Simulation summary

FeAu2Sb (I4/mmm) was studied in r²SCAN (remark: not the ground state), where its density of states within about 0.2 eV of the Fermi level equals 0.557 states/eV per atom, its mean Fermi velocity equals 5.783 10⁵ m/s, its spin polarisation near the Fermi level equals -41.61 % and its largest spin moment on one atom equals 3.177 μB.
Li2O (P4_2/mnm) (Pnnm starting model) was studied in mTASK, where its computed smallest direct gap equals 6.505 eV.
Within HLE17, AlInO2 (I4mm) (-2% uniaxial strain along [110]) is found to have a computed band gap of 3.0 eV.
BePb4SSe4 (R3m) was studied in PBEsol (remark: without LO-TO splitting), where its highest zone-center phonon equals 391 cm⁻¹.
Y3CoAl3Si2 (P-62m) was studied in r²SCAN, where its resistivity from phonons at 300 K (in the basal plane) equals 38.20 μΩ cm, its resistivity from phonons at 300 K (along c) equals 29.42 μΩ cm, its electron-phonon coupling constant λ equals 0.227 and its electrons' mean free path at 300 K equals 9.586 nm.
NbSi (Cmcm) was studied in PBEsol, where its transverse speed of sound in a polycrystal equals 3.941 km/s and its elastic Debye temperature equals 528.6 K.
Within PBEsol, TiAl5 (R-3c) is found to have a formation energy of -0.2 eV per atom.
Zr3In (P6_3/mmc) was studied in r²SCAN, where its formation energy equals -0.3 eV per atom.
Within r²SCAN, In3Al2Sb2As3 (R3m) (-1% uniaxial strain along [1-100]) (remark: without LO-TO splitting) is found to have a highest zone-center phonon of 359 cm⁻¹.
Within PBEsol, RhIn2 (P4/mmm) (in the unit cell of CoIn2) is found to have a density of states within about 0.2 eV of the Fermi level of 0.432 states/eV per atom, a mean Fermi velocity of 8.103 10⁵ m/s, a Drude plasma energy (mean over directions) of 6.711 eV, a Drude plasma energy (in the basal plane) of 7.402 eV, a Drude plasma energy (along c) of 5.055 eV and a resistivity times mean free path, ρλ (mean over directions) of 9.940 10⁻¹⁶ Ω m².
Within r²SCAN, Ba6In2ON (Fm-3m) is found to have a formation energy of -1.0 eV per atom.
In6BiSbTe4 (C2/m) was studied in OFR2 (remark: doubtful: it includes the strain energy of another functional's geometry), where its formation energy equals -0.3 eV per atom.